Simulation summary

r2SCANh predicts that Ca1 O6 W2 in Pnma, no. 62 has a computed band gap of 0.00 eV. Boltzmann equation in r2SCAN+rVV10 gives Bi3 In1 Te6 in R3m, no. 160 a share of the lattice thermal conductivity that is tunnelling between modes at 300 K by the Boltzmann equation in r2SCAN of 17.56 %, a mean width of the phonons, as a share of their frequency, at 300 K by the Boltzmann equation in r2SCAN of 4.64 % and a mean lattice thermal conductivity at 300 K by the Boltzmann equation in r2SCAN of 0.75 W/(m K). r2SCAN+U gives NiAu2GeO4 in P2/c (temperature: 300) a share of the heat-carrying phonons' scattering that is by four-phonon collisions at 300 K by the Boltzmann equation in r2SCAN+U of 12.4 % and a free path beyond which half of the heat is carried at 300 K by the Boltzmann equation in r2SCAN+U of 56.0 nm. a photodiode's simulation (drift-diffusion, with HSE06's gap and AMSET on r2SCAN's bands) gives Ba8SrB6N12 in Pm-3m (remark: for evenly absorbed light, since the calculation absorbs none) a saturation current density of 4846.3 A/cm². r2SCAN predicts that the Ge7 Ni4 Sc4(3 1 0) surface in I4/mmm, no. 139 (spin polarization neglected) has a surface energy of 1.52 J/m². r2SCAN+D4 gives S2 Si1 in P21/c, no. 14 a net magnetic moment of 0.00 μB per atom. r2SCAN+rVV10 predicts that N3 Re1 Sr1 in P21/c, no. 14 has a density of 6.62 g/cm³, an energy above competing phases of 46 meV/atom and a cohesive energy of 5.56 eV/atom. r2SCAN+rVV10, from the optical spectrum gives Ir1 La4 Se3 in Cmmm, no. 65 a plasma energy of the free electrons of 2.35 eV.